Calculated properties

According to r2SCAN+rVV10, HCl/TiO2(110) (rutile, 3.5 molecules nm⁻² adsorbed on the clean surface) (cell area 1.15 nm²) (remark: a rebuilt layer, which a real surface needn't reach; sensitive to the slab's thickness) has a mean Bader charge before the modification (surface Ti bonded to 1 Cl of the added atoms) of 2.33 e, a mean Bader charge after the modification (surface Ti bonded to 1 Cl of the added atoms) of 2.33 e, a mean length of the intact back bonds to O before the modification (surface Ti bonded to 1 Cl of the added atoms) of 1.958 Å and a mean length of the intact back bonds to O after the modification (surface Ti bonded to 1 Cl of the added atoms) of 1.951 Å.
According to r2SCAN+rVV10, initially clean bixbyite In2O3(111) after adsorption of 1.7 HCl/nm² (cell area 1.78 nm²) has a mean Bader charge before the modification (surface O bonded to 1 H of the added atoms) of -1.24 e, a mean Bader charge after the modification (surface O bonded to 1 H of the added atoms) of -1.26 e, a mean length of the intact back bonds to In before the modification (surface O bonded to 1 H of the added atoms) of 2.138 Å and a mean length of the intact back bonds to In after the modification (surface O bonded to 1 H of the added atoms) of 2.319 Å.
At the r2SCAN+rVV10 level, initially clean InP(110) after adsorption of 10.9 Cl atoms per nm² (cell area 1.47 nm²) (remark: a rebuilt layer, which a real surface needn't reach) shows a mean Bader charge before the modification (surface In bonded to 1 Cl of the added atoms) of 0.93 e, a mean Bader charge after the modification (surface In bonded to 1 Cl of the added atoms) of 1.06 e, a mean length of the intact back bonds to P before the modification (surface In bonded to 1 Cl of the added atoms) of 2.563 Å and a mean length of the intact back bonds to P after the modification (surface In bonded to 1 Cl of the added atoms) of 2.530 Å.
At the r2SCAN+rVV10 level, hydroxylated monoclinic HfO2(-111), with 2.3 terminal OH and 2.3 bridging OH per nm², after adsorbing 0.8 HF per nm² (1.31 nm² cell) shows a mean Bader charge before the modification (surface Hf bonded to 1 F of the added atoms) of 2.72 e, a mean Bader charge after the modification (surface Hf bonded to 1 F of the added atoms) of 2.78 e, a mean length of the intact back bonds to O before the modification (surface Hf bonded to 1 F of the added atoms) of 2.113 Å and a mean length of the intact back bonds to O after the modification (surface Hf bonded to 1 F of the added atoms) of 2.180 Å.
At the r2SCAN+rVV10 level, w-ZnO(10-10) (wurtzite) following HBr adsorption on the clean surface to θ = 1.5 nm⁻² (cell area 1.34 nm²) shows a mean Bader charge before the modification (surface O bonded to 1 H of the added atoms) of -1.24 e, a mean Bader charge after the modification (surface O bonded to 1 H of the added atoms) of -1.25 e, a mean length of the intact back bonds to Zn before the modification (surface O bonded to 1 H of the added atoms) of 1.885 Å and a mean length of the intact back bonds to Zn after the modification (surface O bonded to 1 H of the added atoms) of 2.042 Å.
At the r2SCAN+rVV10 level, initially clean Cu(110) after adsorption of 16.7 O atoms per nm² (cell area 0.72 nm²) (remark: a rebuilt layer, which a real surface needn't reach; r2SCAN+rVV10's magnetism here may be an artefact) shows a mean Bader charge before the modification (surface Cu bonded to 2 O of the added atoms) of 0.00 e, a mean Bader charge after the modification (surface Cu bonded to 2 O of the added atoms) of 0.58 e, a mean length of the intact back bonds to Cu before the modification (surface Cu bonded to 2 O of the added atoms) of 2.499 Å and a mean length of the intact back bonds to Cu after the modification (surface Cu bonded to 2 O of the added atoms) of 2.634 Å.
At the r2SCAN+rVV10 level, initially clean NiAl(110) after adsorption of 13.0 F atoms per nm² (cell area 0.92 nm²) (remark: a rebuilt layer, which a real surface needn't reach) shows a mean Bader charge before the modification (surface Al bonded to 1 F of the added atoms) of 2.00 e, a mean Bader charge after the modification (surface Al bonded to 1 F of the added atoms) of 1.94 e, a mean length of the intact back bonds to Ni before the modification (surface Al bonded to 1 F of the added atoms) of 2.461 Å and a mean length of the intact back bonds to Ni after the modification (surface Al bonded to 1 F of the added atoms) of 2.563 Å.
According to r2SCAN+rVV10, initially bare CoSi2(111), ending in a Si-Co-Si trilayer, after adsorbing 16.4 F per nm² (cell area 1.10 nm²) (remark: a rebuilt layer, which a real surface needn't reach; r2SCAN+rVV10's magnetism here may be an artefact) has a mean Bader charge before the modification (lifted surface Si bonded to 3 F of the added atoms) of 0.41 e, a mean Bader charge after the modification (lifted surface Si bonded to 3 F of the added atoms) of 2.55 e, a mean length of the intact back bonds to Co before the modification (lifted surface Si bonded to 3 F of the added atoms) of 2.265 Å and a mean length of the intact back bonds to Co after the modification (lifted surface Si bonded to 3 F of the added atoms) of 2.258 Å.
According to r2SCAN+rVV10, hydroxylated hexagonal La2O3(0001) (rearranged, surface OH) with 6.7 HCl/nm² adsorbed (cell area 1.20 nm²) (remark: a rebuilt layer, which a real surface needn't reach) has a mean Bader charge before the modification (lifted surface O bonded to 1 H of the added atoms) of -1.38 e, a mean Bader charge after the modification (lifted surface O bonded to 1 H of the added atoms) of -1.31 e, a mean length of the intact back bonds to La before the modification (lifted surface O bonded to 1 H of the added atoms) of 2.411 Å and a mean length of the intact back bonds to La after the modification (lifted surface O bonded to 1 H of the added atoms) of 2.556 Å.
According to r2SCAN+rVV10, InGaZnO4 (amorphous, initially bare) after 2-for-1 substitution of F for O at 0.9 O sites per square nanometer (cell area 1.16 nm²) (remark: one patch of a glass that a learned potential made) has a mean Bader charge before the modification (surface Ga bonded to 2 F of the added atoms) of 1.89 e, a mean Bader charge after the modification (surface Ga bonded to 2 F of the added atoms) of 1.97 e, a mean length of the intact back bonds to O before the modification (surface Ga bonded to 2 F of the added atoms) of 1.895 Å and a mean length of the intact back bonds to O after the modification (surface Ga bonded to 2 F of the added atoms) of 1.867 Å.
According to r2SCAN+rVV10, initially bare α-Al2O3(0001), after adsorbing 5.1 HF per nm² (1.37 nm² cell) (remark: a rebuilt layer, which a real surface needn't reach) has a mean Bader charge before the modification (surface O bonded to 1 H of the added atoms) of -1.71 e, a mean Bader charge after the modification (surface O bonded to 1 H of the added atoms) of -1.50 e, a mean length of the intact back bonds to Al before the modification (surface O bonded to 1 H of the added atoms) of 1.804 Å and a mean length of the intact back bonds to Al after the modification (surface O bonded to 1 H of the added atoms) of 1.944 Å.
At the r2SCAN+rVV10 level, initially clean Al(110) after adsorption of 17.8 Cl atoms per nm² (cell area 0.90 nm²) (remark: a rebuilt layer, which a real surface needn't reach) shows a mean Bader charge before the modification (lifted surface Al bonded to 4 Cl of the added atoms) of -0.07 e and a mean Bader charge after the modification (lifted surface Al bonded to 4 Cl of the added atoms) of 2.47 e.